compound & space group & case & functional & calculated lowest direct band-gap energy E$_{dir}$ [eV] \\
\hline
NaO(11-20) & P6$_{3}$/mmc & 9.2 Å film & HSE06 & 3.046 \\
Al2GeO5 & Cmcm & (001) surface, 14.2 Å film & r2SCAN & 4.020 \\